Computed values

Sn₃As₄ (P6₃/m, No. 176) by DFT (r2SCAN) => enthalpy of formation 0.14 eV/atom
LaYNb₂O₈ (C2, No. 5) by SevenNet-l3i5 (machine-learned potential) => enthalpy of formation -3.09 eV/atom
Mg3Zn5S8 (Pm) by DFT (PBE) (remark: doubtful: it includes the strain energy of another functional's geometry) => enthalpy of formation -1.02 eV/atom
Cd2Ti2P3Cl3 (C2/m) by PBE+D3(BJ) => enthalpy of formation -0.65 eV/atom
HgGaSe₂ (I4̄2m, No. 121) by rVV10 (remark: doubtful: it includes the strain energy of another functional's geometry) => enthalpy of formation -0.21 eV/atom
ScInSe₂Te (R3m, No. 160) by PET-OMat-S+D3(BJ) (machine-learned potential) => enthalpy of formation -0.92 eV/atom
CrNbAs₂Cl₂ (P2/m, No. 10) by DFT (r2SCAN) (remark: doubtful: it includes the strain energy of another functional's geometry) => enthalpy of formation -0.60 eV/atom
BiScO3 (R3c) by optB86b-vdW (remark: doubtful: it includes the strain energy of another functional's geometry) => enthalpy of formation -2.60 eV/atom
Lu₂ScCd₉ (P3̄m1, No. 164) by PET-MAD-S 1.6 (machine-learned potential) => enthalpy of formation -0.22 eV/atom
Sr2ScNbO6 (Pmm2) by DFT (PBEsol) => enthalpy of formation -3.15 eV/atom
cupric oxide (Fm3̄m, No. 225) by MACE-MPA-0 (machine-learned potential) (remark: doubtful: it includes the strain energy of another functional's geometry) => enthalpy of formation -0.55 eV/atom; vs measured: CuO (tenorite, C2/c): formation enthalpy -0.8152 eV/atom (298 K)
Pb₄Te₃S (Cmmm, No. 65) by PET-MAD-S 1.6 (machine-learned potential) => enthalpy of formation -0.32 eV/atom
PbSiGe₂ (P4̄m2, No. 115) by MACE-MPA-0 (machine-learned potential) => enthalpy of formation 0.20 eV/atom
As₄S₃Te₃ (C2/m, No. 12) by r2SCAN+D3(BJ) => enthalpy of formation 0.00 eV/atom
TiCrI6 (R3) by DFT (LDA) => enthalpy of formation -1.08 eV/atom
Cu₃S₂ (P4mm, No. 99) by PET-OMAD-S (machine-learned potential) => enthalpy of formation -0.16 eV/atom